DFT results

Sc at the Σ13 symmetric tilt grain boundary of bcc Mo with boundary plane (510) and tilt axis [001], solute coverage of one atom per 0.76 nm²
functional: RPBE
remark: the same calculation in r2SCAN missed its lab check
ΔE_seg for the most stable segregation site, bulk Mo substitutional reference (negative = attractive): -1.02 eV